DFT results

ordered PbS0.2Se0.6Te0.2 [R3m, #160] / HSE06 hybrid DFT (remark: doubtful) / reciprocal of the direction-averaged inverse hole effective mass 0.138 m0
ordered K0.5Li1.5O [Pn-3m, #224] / r2SCAN meta-GGA / calculated VBM–CBM gap 3.04 eV
Ta5Fe [P4/mmm, #123], +2.4% biaxial strain parallel to (100), zero out-of-plane strain / DFT (PBEsol) (remark: without LO-TO splitting) / top zone-centre optical mode 210 cm-1
MgIn2SnN4 [I-42m], on the lattice of MgGa2SnN4 / HSE12s / calculated VBM–CBM gap 2.14 eV
Au3TaTe4 [P-43m, #215], at the lattice parameters of Ag3TaTe4 / r2SCAN meta-GGA / calculated VBM–CBM gap 1.02 eV
Sr2LaFeO6 [Fm-3m, #225] / r2SCAN meta-GGA (remark: not the ground state; without LO-TO splitting) / top zone-centre optical mode 759 cm-1
HgMn3SeTe3 [P3m1, #156], at the lattice parameters of HgZn3SeTe3 / DFT (PBEsol) (remark: without LO-TO splitting) / top zone-centre optical mode 236 cm-1
ordered Mg0.25Zn0.25Cd0.5Te0.75Se0.25 [Cm, #8] / r2SCAN meta-GGA / m_e* 0.13 m0